First-principles data

At the HSE06 level, a nearest-neighbor N_O–N_O pair in A-lanthana (lowest-energy configuration for each charge state) (remark: the pair may not be bound; not checked against measurements) shows a transition level ε(2+/2−) measured from the VBM of 3.00 eV, a ∂(ε(+2/-2) − E_VBM)/∂P of -13 meV/GPa and a pressure coefficient of the depth of the (+2/-2) charge transition level below the conduction band edge of 18 meV/GPa.

At the r2SCAN level, an extra In atom in amorphous Si3N4 (mean over cells' lowest sites) (remark: not checked against measurements; a learned potential made the glass; the guest binds to a flaw of the glass in some cells) shows a transition level ε(3+/1+) measured from the VBM of 0.43 eV.

According to G0W0@r²SCAN + r²SCAN+rVV10 relaxation energies, Ta on Al's site in In3AlAs4 in P-43m (an ordered alloy) (remark: spin-orbit coupling matters here, and is left out; less sure for a partly filled d or f shell; not converged with the cell's size; not checked against measurements) has a transition level ε(2+/1+) measured from the VBM of 0.67 eV.

At the G0W0@r²SCAN + r²SCAN relaxation energies level, the Ge_Al defect in magnesium aluminate spinel in Fd-3m (remark: the host's gap may be too narrow; not converged with the cell's size; not checked against measurements) shows a transition level ε(1+/1−) measured from the VBM of 6.38 eV.